[r²SCAN on r²SCAN+rVV10 geometries] gadolinium replacing hafnium paired with a vacancy of oxygen at the 180-degree domain wall on (100) in polar orthorhombic (Pca21) HfO2, tetragonal sense reversed at the wall, polar layers in step, q = +1, defect at (0, 0, 0) and (0.25, -0.25, 0.25) of the non-polar parent cell, 3-fold O, 51 Å²/defect of wall, moving wall with O passing the cation plane (remark: not checked against measurements): barrier for the same area of wall without the defect = 0.090 eV
[HSE06 on r²SCAN+rVV10 geometries] Cr_Hf at the 180° domain wall on (010) in polar orthorhombic Hf0.5Zr0.5O2 (space group Pca2_1), X_2^- mode changes sign across the DW, polar layers unshifted (locally Pbca), [001] layered cation ordering, q = -1, site (0, 0, 0) in the nonpolar reference cell, 1 defect/53 Å² of DW, DW motion by O shifts across the cation plane (remark: not checked against measurements): barrier for the same area of wall without the defect = 0.849 eV
[HSE06 on r²SCAN+rVV10 geometries] proton bound to O at the head-to-tail 90° domain wall on (011) in polar orthorhombic (Pca21) Hf0.5Zr0.5O2, a twin that exchanges b and c, by the operation (a,c,b), cations ordered in planes that alternate along a, charge +1, defect at (0.25, 0.75, 0.75) of the non-polar parent's cell, 3-fold O site, one defect per 75 Å² of wall, wall moving with oxygen staying in its cation tetrahedron (remark: not checked against measurements): barrier for the same area of wall without the defect = 0.041 eV
[PBEsol on r²SCAN+rVV10 geometries] La_Hf at the 180° domain wall on (010) in polar orthorhombic Hf0.5Zr0.5O2 (space group Pca2_1), polar layers in register with the tetragonal pattern kept, cation planes alternating along c, -1% biaxial strain normal to the polar axis, -1 charge state, defect at non-polar parent-cell coordinates (0, 0, 0), one defect per 53 Å² wall area, wall motion without O leaving its cation tetrahedron (remark: not checked against measurements): barrier for the same area of wall without the defect = 0.080 eV